DFT results

crystal, case, method, remark, result
elementary step Al(C2H5)3* + Ti(CH3)Cl3* → Al(C2H5)3Cl* + Ti(CH3)Cl2* on the Al-terminated (110) surface of γ-TiAl, -, harmonic transition-state theory on RPBE//rev-vdW-DF2, "the saddle is only one stage's, and another may be higher; DFT didn't follow the whole path", log10 of the forward rate constant in site⁻¹ s⁻¹ at 200 °C and unit coverages 10.1; log10 of the forward rate constant in site⁻¹ s⁻¹ at 300 °C and unit coverages 10.9; log10 of the forward rate constant in site⁻¹ s⁻¹ at 400 °C and unit coverages 11.4
the reaction Ru(C6H6)(chd)* → Ru(cyclo[CH2CHCHCHCHCH])(C6H6)* + H* on Ru(0001) precovered with 7.5 NH per nm², "1.59 nm² cell, chd: 1,3-cyclohexadiene", optB88-vdW//rev-vdW-DF2, the same calculation in rev-vdW-DF2 missed its lab check on clean surfaces' barriers; it binds differently on the clean surface, "TS energy shift, covered minus clean surface, gas-referenced 0.49 eV"
breaking of the Si-N bond by F⁻(aq) in silicon nitride modeled as the cluster Si(NH2)2F-NH2, "associative attack at 1 molar etchant, with 3 more water molecules included explicitly", DLPNO-CCSD(T)/CBS//B3LYP-D4 plus ωB97M-V/SMD solvation, this method missed its lab check, "Gibbs energy of the third activated complex (Si-F bond forming) minus the summed Gibbs energies of the individual reactants at 25 °C 79.3 kJ mol⁻¹; ΔG_IM4 relative to the sum of the isolated reactants (adduct, T = 25 °C) 38.7 kJ mol⁻¹; G(TS4) − G(separated reactants) for Si-N cleavage at 25 °C 41.6 kJ mol⁻¹; Gibbs energy ΔG of the post-reactive complex relative to the reactants at infinite separation (25 °C) -27.7 kJ mol⁻¹"
bare TiN(100), "reaction HfCp(OMe)3 → Hf(C5H5)(OMe)2* + OMe* (HfCp(OMe)3 = (cyclopentadienyl)trimethoxohafnium), 1.16 nm² cell, gas at 10 Pa", transition-state theory on rev-vdW-DF2//r2SCAN+rVV10, this method missed its lab check on sticking probabilities; crowded by its periodic images, "Arrhenius E_a of the reaction from the adsorbed state at 250 °C 1.32 eV; decadic logarithm of the rate coefficient in s⁻¹ for reaction out of the adsorbed state at 250 °C 0.6; log10 of the rate constant of the reverse reaction in s⁻¹ at 250 °C 5.9; log10 of the one-way (forward) rate per site in s⁻¹ at 250 °C, with no reverse reaction 0.6"